First-principles data

Formula; Space group; System; Theory; Remark; Result; measured
tetragonal Pb₂La₄Ca₂ON; I4/mmm; -; r2SCAN; -; V/N 25.6 Å³/atom; -
hexagonal Pb₄GaZnCo₆; P6/mmm; -; GAM; -; calculated band gap 0.00 eV; -
BaSr3S4; Cmmm; -; PBEsol; -; Debye temperature ΘD from the average sound velocity 309.3 K; -
Na2Hf2O5; C2/m; +1.5% uniaxial strain along [100]; PBEsol; -; total (electronic + ionic) dielectric constant 8.3; -
tetragonal GaAuCa₄; P4/mmm; -; r²SCAN+SOC; -; E_f -0.48 eV/atom; -
trigonal ordered In₀.₅Al₁.₅BP₃; P3m1; -; PBEsol; -; E_f -0.18 eV/atom; -
tetragonal Zn₂RhScLa₂; I4/mmm; -; HISS+SOC; -; DOS within ~0.4 eV of EF 0.674 states/eV per atom; -
CsVTe3; C2221; -; PBEsol+DMFT; -; "largest persistent d-electron local moment in the paramagnet 0.265 Bohr magnetons; maximum equal-time d-shell moment 1.946 Bohr magnetons; quasiparticle mass enhancement factor m*/mb 1.205"; -
Y3SeP2; Immm; -; PBEsol; -; "mass per unit volume 5.052 g/cc; ⟨dNN⟩ 2.773 Å; lattice parameter along the a axis 3.973 Å; b-axis lattice constant 5.631 Å; length of lattice vector c 11.98 Å; mean bond length between the Y site and its 6 nearest neighbours 2.817 Å"; -
tetragonal CaKRbH₄; I4mm; +5.4% shear strain between [001] and [100]; LDA; -; "strain-induced change in total energy 1.775 meV per atom; stress in shear 0.583 GPa"; -
hexagonal Al₃CoMg₂; P6₃/mmc; -; PBEsol; -; "lowest q = 0 optical phonon frequency ν_opt (minus sign if imaginary) 117.6 1/cm; phonon resistivity ρph perpendicular to c at T = 300 K 30.74 micro-ohm cm; phonon-limited electrical resistivity ρc at 300 K 20.85 micro-ohm cm; dimensionless electron–phonon coupling λel-ph 0.437; electron mean free path at 300 K 5.748 nm"; -
monoclinic Ga₅InTe₃Se₃; Cm; +1% uniaxial strain along [010]; HSE06+D3(BJ); -; "calculated smallest direct gap 1.538 eV; strain-induced change in total energy 0.598 meV per atom; stress along the uniaxial loading direction (positive for tension) 0.712 GPa"; -
orthorhombic PbSi₃CGe₃; Pmm2; +3.6% biaxial strain in the (100) plane; PET-MAD-S 1.6 (machine-learned potential); -; V/N 21.5 Å³/atom; -
orthorhombic PdNb₂Si₂; Immm; +1.5% uniaxial strain along [100], other dimensions held; HSE06; -; lowest q = 0 optical phonon frequency ν_opt (minus sign if imaginary) 105.5 1/cm; -
cubic STO; -; +1.12% shear strain between [110] and [001]; RS-DDH; -; calculated band gap 3.44 eV; unstrained SrTiO3 (cubic perovskite, Pm-3m): band gap 3.2 eV
monoclinic RhNiMg₄; P2/m; -; LDA; -; V/N 16.1 Å³/atom; -
tetragonal MgGa₂S₄ (magnesium thiogallate); P-42m; -; PBEsol+D3; -; "second-order elastic constant C33 64.05 GPa; second-order elastic constant C44 29.26 GPa; polycrystalline Poisson's ratio ν (Hill average) 0.298; aggregate compressional wave velocity VP 5.049 km/s; shear sound speed (polycrystalline) 2.707 km/s; Debye temperature ΘD from the average sound velocity 325.4 K"; -
monoclinic HgZn₂AgMg₂; C2/m; +1.5% biaxial strain in the (001) plane; HSE06; -; V/N 19.0 Å³/atom; -
Mg6GeO8; Fm-3m; at 12 GPa; r2SCAN; without LO-TO splitting; top zone-centre optical mode 657 1/cm; -
YCuAu2; I4/mmm; on the lattice of YPtAu2; rev-vdW-DF2; -; "DOS within ~0.2 eV of EF 0.544 states/eV per atom; average Fermi velocity 4.669 10⁵ m/s"; -
orthorhombic PdF₄ (palladium tetrafluoride); Fdd2; +1.6% biaxial strain in the (001) plane; PBEsol; -; "strain-induced change in total energy 1.781 meV per atom; average in-plane stress (tensile positive) 1.457 GPa"; -
rock-salt yttrium nitride; Fm-3m; -; HSE06; without LO-TO splitting; top zone-centre optical mode 205 1/cm; -
CuGaC4P3N; R3m; -; PBEsol; doubtful: it relaxed to a cell whose proportions differ from the given one's by over 8%; incompressibility 14 GPa; -
rhombohedral AgFeCa₂O₆; R-3; -; MS-PBEl; -; magnetization M 0.36 μ_B/atom; -